Calculated properties

Compound & Symmetry & Case & Method & Remark & Result \\
\hline
a-InGaO (In:Ga = 1:2) & - & In atom (with a share of the trapped electrons; neighbours O at 2.13, 2.24, 2.25 and 2.31 Å; nearest metal Ga at 2.78 Å; 2.2 Å from the defect) at an O vacancy (charge 0; the missing O was bonded to 3 Ga; nearest metals Ga at 1.5 Å, In at 2.2 Å, Ga at 2.8 Å, Ga at 2.9 Å and Ga at 3.4 Å) & LAK ΔSCF on r2SCAN geometries & not checked against measurements; a learned potential made the glass & ΔBE(In 3d) relative to the In mean in the defect-free film -0.54 eV \\
two-step (AB) thermal ALD of W on single-crystal W(110), A = W(CH3)6, B = O3 & - & doses: 10 Pa for 2 s then 100 Pa for 10 s, with 5 s purges & a mean-field microkinetic model on rev-vdW-DF2 (worse than guessing on published processes) & this model missed its lab check; the growth of metal is probably false, as such processes give oxides; the model has no sink for the precursor's carbon, so any that stays limits growth; no sign that the precursor is stable; saturation is unsure, as dense layers rebuild the surface; rests on which adsorbates are assumed to crowd each other; the precursor may go on decomposing, so the real window may end far lower; the film may be impure & maximum ALD window temperature in a 50–400 °C scan 400 °C \\
a-In–Ga–Zn–O with cation ratio In:Ga:Zn = 2:3:1 & - & O atom (bonded to 1 In, 1 Ga and 2 Zn at 1.96 to 2.12 Å), pristine, quenched model 3 & r2SCAN meta-GGA & such values missed their lab check; a learned potential made the glass & C_Q(¹⁷O) -0.94 MHz; EFG tensor asymmetry 0.59 \\
reaction Ir(C2H4)2(acac)* → Ir(CH3C(O)CC(CH3)O)(C2H4)2* + H* on Ir(211) precovered with 7.7 NH per nm² & - & 1.82 nm² cell, acac: acetylacetonate & harmonic transition-state theory on RPBE//rev-vdW-DF2 & the barrier may be far too high, as the path may not begin at the reactant's lowest pose; may be too fast, as any rise to the separated fragments isn't counted; the reactant is unbound in this method, so this means little & log10 of the forward rate coefficient in s⁻¹ at 200 °C -20.3; log10 of the forward rate coefficient in s⁻¹ at 300 °C -14.7; log10 of the forward rate coefficient in s⁻¹ at 400 °C -10.8 \\
surface reaction SiCl2N(CH3)2_ads → N(CH3)2_ads + SiCl2_ads at the Co/Si-terminated (110) surface of CoSi2 & - & - & harmonic transition-state theory on optB88-vdW//rev-vdW-DF2 & the same calculation in rev-vdW-DF2 missed its lab check on barriers & log10 of the forward rate coefficient in s⁻¹ at 200 °C 6.5; log10 of the forward rate coefficient in s⁻¹ at 300 °C 7.7; log10 of the forward rate coefficient in s⁻¹ at 400 °C 8.5; log10 of the reverse rate coefficient in s⁻¹ per surface site at 300 °C, for unit coverages of the reacting species 6.7 \\
a-InGaZnO4 surface at a coverage of 6.9 OH/nm² & - & band of the bend of OH bonded to Ga and In (the 2nd highest in wavenumber of 3 such; one mode per cell) at the reacting site after the step O-H* + AlMe3 → O-AlMe2* + CH4, lateral cell size 1.2 nm² & DFT (PBEsol) & not checked against measurements; one small patch, and a learned potential made the glass; the product may have lower forms & IR intensity per cell with the field normal to the surface 29 km/mol \\
a-InGaO (In:Ga = 1:5) & - & O atom (bonded to 3 Ga; 2.88 Å from the defect) at an O vacancy holding one H (charge +1; as H on metal; the missing O was bonded to 3 Ga; nearest metals Ga at 1.7 Å, Ga at 2.1 Å, Ga at 2.2 Å, Ga at 3.4 Å and Ga at 3.6 Å) & r2SCAN meta-GGA & not checked against measurements; a learned potential made the glass; the structure isn't a minimum in HSE06; without the cell's charged background, about 0.2 eV higher per unit of positive charge; with the core hole its sign may differ & initial-state chemical shift of the O 1s binding energy from its mean in the defect-free film 0.88 eV; initial-state O 1s core-level shift (CLS) from the same atom's binding energy in the pristine structure 0.32 eV \\
gas-phase abstraction reaction of Cl atoms with CoH(PF3)4 to give Co(PF3)4 and HCl & - & - & PBE0-D3(BJ)//ωB97X-D3(BJ) & the same calculation in ωB97M-V missed its lab check on transition metals' reaction enthalpies & ΔHr(T = 298 K) -150.2 kJ/mol \\
amorphous In-Ga-Zn oxide (In:Ga:Zn = 1:3:6) & - & O atom (of a hydroxyl; neighbours Zn at 2.03 Å (which has 5 O), Zn at 2.19 Å (4 O), In at 2.28 Å (6 O); H at 0.982 Å; 0.98 Å from the defect) at an O vacancy holding two H (charge +2; as one H on metal and a hydroxyl; the missing O was bonded to 2 Ga and 1 Zn; nearest metals Ga at 1.8 Å, Ga at 1.9 Å, Zn at 2.6 Å, Zn at 3.2 Å and Ga at 3.4 Å) & LAK on r2SCAN geometries & such values missed their lab check; a learned potential made the glass & C_Q(¹⁷O) -5.31 MHz; EFG tensor asymmetry 0.51 \\
product complex of the gas-phase protolysis Ir(acac)(CO)2 + CH3SH → Ir(CH3S)(CO)2 + Hacac & - & singlet; Hacac: acetylacetone (enol), acac: acetylacetonate & ωB97X-D3(BJ) & - & r(Ir–O) of the scissile bond 2.13 angstrom; Mayer bond order of the Ir–O bond broken in the reaction 0.27; r(H–S) of the scissile bond 3.86 angstrom; Mayer bond order of the H–S bond broken in the reaction 0.00; separation of the iridium and sulfur atoms between which the reaction forms a bond 2.32 angstrom; Mayer bond order of the Ir–S bond formed in the reaction 0.88 \\
scission of the Si-N bond of Si(NHSiH3)F2-NHSiH3 (a Si3N4 model cluster) by H2PO4⁻ in aqueous solution & - & microsolvated by 3 extra waters, 1 mol/L etchant, associative route & ωB97M-V/SMD//B3LYP-D4 & this method missed its lab check & electronic complexation energy (reactant complex minus separated reactants) -34.7 kJ/mol; relative electronic energy of TS1 (Si–O bond forming, separated reactants = 0) -26.8 kJ/mol; electronic energy change from the separated reactants to the first intermediate (adduct) -69.8 kJ/mol; ΔE(TS2, 2 H transfers) relative to separated reactants -37.3 kJ/mol; INT2 (adduct) electronic energy relative to infinitely separated reactants -76.1 kJ/mol; ΔEel of the Si–N bond-breaking transition state TS3 vs. separated reactants -52.8 kJ/mol \\
a-In–Ga–Zn–O with cation ratio In:Ga:Zn = 1:4:1 & - & O atom (bonded to 1 In and 2 Ga; 3.23 Å from the defect) at an O vacancy (charge +2; the missing O was bonded to 2 Ga and 1 Zn; nearest metals Ga at 2.2 Å, Zn at 2.5 Å, Ga at 2.9 Å, Ga at 3.0 Å and Ga at 3.2 Å) & HSE06 on r2SCAN geometries & such values missed their lab check; a learned potential made the glass; includes a lasting rearrangement of the glass; the sign means little, as η is near 1 & C_Q(¹⁷O) 3.53 MHz \\
pre-reactive complex for the protonolysis reaction BBr3 + (CH3)3CNH2 → BBr2NHC(CH3)3 + HBr in the gas phase & - & multiplicity = 1 & ωB97X-D3(BJ) & - & separation of the hydrogen and bromine atoms between which the reaction forms a bond 2.67 angstrom; Mayer bond order of the H–Br bond formed in the reaction 0.02 \\
ZrSiO4 & I41/amd & Y on Zr's site next to interstitial H, charge -1, spin 1/2, about C1 symmetry, nucleus: O with 1 Si at 1.61 Å and 2 Zr at 2.16 to 2.20 Å, 2.16 Å from the atom with the most spin & DD-PBE0 on HSE06 geometries & this charge is never the stable one & isotropic ¹⁷O HFCC 5.30 MHz; uniaxial hyperfine constant b of the oxygen-17 nucleus (A∥ = a + 2b) -2.14 MHz; site spin magnetisation (Voronoi-cell integration) 0.042 electrons \\
AlN & P63mc & cleavage through a sheet of interstitial Ni in the (10-10) plane, wurtzite structure, 1.62 Ni per nm² or 1 per 4 primitive cells of the plane, neutral cell, cut between atomic planes 1.79 Å apart, with Al and N outermost on both sides & r2SCAN meta-GGA & not checked against measurements; may depend on the slab's thickness & segregation energy per Ni atom from the bulk to the relaxed fracture surface (negative for an embrittler) -3.20 eV; relative change in relaxed W_sep vs. the pure crystal -17.1 %; relaxed cleavage energy (sum over both faces) 4.01 J/m² \\
reaction CoSi(s) + CoCp2(g) → Co2Si(s) + 15/2 C(s) + 5/2 CH4(g) & - & - & RPBE//rev-vdW-DF2 & this method missed its lab check, putting depositions too far uphill & E_elec(products) − E_elec(reactants) -4.04 eV; Gibbs reaction energy at 200 °C, all gases at 1 bar each -4.71 eV; Gibbs reaction energy at 300 °C, all gases at 1 bar each -4.84 eV; Gibbs reaction energy at 400 °C, all gases at 1 bar each -4.95 eV \\
Ge-doped cubic SrTiO3 (Pm-3m) with 12.5% of the Ti sites substituted (2.1×10²¹ cm⁻³) & - & regularly spaced neutral dopants, constrained to the pristine r2SCAN cell, no SO coupling & TASK on r2SCAN geometries & not checked against measurements & conduction-band velocity normalised to the undoped value, after correction for supercell folding, at the energy to which one electron per dopant would fill the band 0.95; spectral weight of the unfolded conduction band at the level corresponding to one electron per dopant 88 %; Ge contribution to the conduction band at the energy reached by filling it with one electron per dopant 0.2 %; projection of the pristine host conduction band onto the atom the dopant replaces, at the Fermi energy assuming one electron per dopant 12 % \\
reaction Cu(hfac)(cod)* → Cu(cod)* + hfac* on Al-terminated θ-CuAl2(001) precovered with 1.6 CH3CH(CH2)CH3 per nm² & - & 1.83 nm² cell, cod: 1,5-cyclooctadiene, hfac: hexafluoroacetylacetonate & r2SCAN+rVV10//rev-vdW-DF2 & the same calculation in rev-vdW-DF2 missed its lab check on clean surfaces' barriers; the layer has a lower arrangement that the search missed; the layer rearranges into a lower form than its reference; no saddle was found on the path & maximum energy along the proposed reaction path, relative to the gas-phase reactant -3.64 eV \\
4H-silicon carbide & - & vanadium substituting for Si paired with F substituting for C, 4H polytype, +2 charge state, C1 symmetry & HSE06 at r2SCAN's lattice & - & minimum F-Si bond distance at the defect site 1.873 angstrom \\
hexagonal gallium nitride & - & S substituting for N paired with Li substituting for Ga, charge-state-specific ground-state geometry & HSE06 hybrid DFT & not checked against measurements & (+/0) charge transition level above the VBM 0.37 eV; pressure coefficient of the energy separation from the VBM up to the (+1/0) level -6 meV/GPa; pressure dependence of the (+1/0) level depth below EC, d(EC − ET)/dP 44 meV/GPa \\
an α-In2Se3-type monolayer of Al2Se3 & - & in a form with sixfold metals and the middle anion centred (AbCaB), on the polar form's lattice & r2SCAN+rVV10 & not checked against measurements & relative energy (polar phase set to zero) 288.39 meV per 5-atom cell \\
Ta2Si (ditantalum silicide) & I4/mcm & free-standing [110] nanowire (d = 0.65 nm), Ta12Si6 per period, 18 atoms in total & r2SCAN meta-GGA & magnetic here, unlike the bulk, perhaps spuriously & Fermi-level density of states D(EF) after broadening (EF lying in the energy gap) 0.0944 states/(eV atom) \\
K atom dissolved interstitially in amorphous Ru46W28N26 & - & inserted into the largest voids, then relaxed, average over sites & r2SCAN meta-GGA & a learned potential made the glass & QB(K), relaxed site 0.69 e; atomic volume of K at its relaxed site from Bader analysis 14.2 Å3; μ(K) at the equilibrium site 0 Bohr magnetons; distance from K to its nearest neighbor at rest 2.57 angstrom \\
a-InGaO (In:Ga = 1:1) & - & Ga atom (with a share of the trapped electrons; neighbours O at 1.93, 1.96 and 2.00 Å; nearest metal In at 2.80 Å; 1.57 Å from the defect) at an O vacancy (charge 0; the missing O was bonded to 3 In and 1 Ga; nearest metals Ga at 1.6 Å, In at 2.1 Å, In at 2.6 Å, In at 2.6 Å and Ga at 3.6 Å) & LAK on r2SCAN geometries & such values missed their lab check; a learned potential made the glass; the sign means little, as η is near 1 & NQCC C_Q for Ga-71 -17.3 MHz; EFG tensor asymmetry 0.87 \\
monoclinic hafnium oxide & - & W substituting for Hf paired with Si substituting for Hf, total magnetic moment 1 μB for q = +3 and 0 μB for q = +2 & DD-r2SCAN + one-dimensional multiphonon theory with HSE06 coupling & the same atoms are lower as another defect; the host also self-traps holes; from an extrapolated curve; the repulsion is overstated; such values missed their lab check badly, and real capture can be far faster & direct non-radiative multiphonon capture cross-section for holes at 300 K, defect initially in charge state +2 3.1e-21 cm² \\
zinc-blende InP & F-43m & O on P's site next to O on P's site, charge +2, C2v symmetry, local vibrational mode: the 5th highest of 6, shared by the defect's O and O, in a phonon gap & r2SCAN meta-GGA & the structure may be metastable in r2SCAN & fraction of the mode's kinetic energy on one of the two O atoms of the defect 0.41; fraction of the mode's kinetic energy on the other of the two defect O atoms 0.40; highest single-atom kinetic energy fraction of the mode among 4 In neighbors at 2.22 Å from the defect O atom 0.03; mode kinetic energy fraction on In at 2.22 Å from the defect O atom (2nd highest value among 4 such neighbors) 0.03; fraction of the mode's kinetic energy on an In atom 2.22 Å from the defect's O (3rd largest fraction among 4 such atoms) 0.03; fraction of the mode's kinetic energy on one In atom 2.22 Å from the defect O (4th largest among 4 such In atoms) 0.03 \\
α-alumina & R-3c & O-site vacancy paired with Y substituting for Al, total magnetic moment 1 μB for q = +3 and 0 μB for q = +2 & HISS + one-dimensional multiphonon theory with HSE06 coupling & the repulsion is overstated; such values missed their lab check badly, and real capture can be far faster & direct non-radiative multiphonon capture cross-section for holes at 300 K, defect initially in charge state +2 5e-22 cm² \\
cristobalite-like germanium diselenide & I-42d & N at an interstitial site & r2SCAN+rVV10 with HSE06 band edges & a lower state may be missing & zero-phonon line energy E_ZPL for capture of a hole by the defect with charge -1 1.35 eV; lattice relaxation energy for hole capture by the -1 charge state 0.80 eV; mean phonon energy ħω for hole capture at q = -1 21 meV; Huang–Rhys factor S (lower bound, hole capture, q = -1) 37.8; classical NMP hole-capture barrier (initial charge state -1) 0.09 eV; free-to-bound emission linewidth at 300 K (hole capture in charge state -1) 0.49 eV \\
rutile tin dioxide & P42/mnm & Nb substituting for Sn paired with Al substituting for Sn, charge-state-specific ground-state geometry & DD-r2SCAN & not checked against measurements & relaxation volume in charge state 0 -9.3 Å3; slope of the defect formation energy versus biaxial strain in the (001) plane (tensile positive) for charge state 0 108 meV/%; strain derivative of the defect formation energy under uniaxial tension along [100], charge state 0 21 meV/% \\
H interstitial near the interface of pseudomorphic Al0.5Ga0.5N with GaN(0001) & - & 2.7 Å inside GaN from interface 1, where its (0001) Ga face meets Al0.5Ga0.5N, bonds to 1 N in charge state +1 and to 3 Ga in charge state -1 & r2SCAN meta-GGA & one site in one model; its depth differs with its charge; the same calculation in HSE06 missed its lab check & effective correlation energy U_eff at charge state 0 -1.58 eV \\
adsorbate-free Ni(111) surface & - & ordered monolayer of the sulfonic acid C8H18O3S (R-SO3H → RSO3* + ½ H2, R = octyl), molecular coverage 3.85 nm⁻², 1 per periodic cell & rev-vdW-DF2 & - & number of gauche defects in the tails 0 per cell; avg. no. of bonds to substrate 2 per molecule; mean bond length between adsorbate O and surface Ni 1.96 angstrom \\
otherwise H-covered Si(110) & - & band of the symmetric B-Cl stretch of Cl bonded to B (mixed with the Si-B stretch of B bonded to two Cl and Si; the higher in wavenumber of 2 such; one mode per cell) at the reacting site after the step BCl3(g) → BCl2* + Cl* (at two bonded surface atoms (bare Si and bare Si)), 1.3 nm² cell & DFT (PBEsol) & not checked against measurements; the product may have lower forms; rough, from few k-points & infrared intensity per cell, sum of the two in-plane polarizations 50 km/mol \\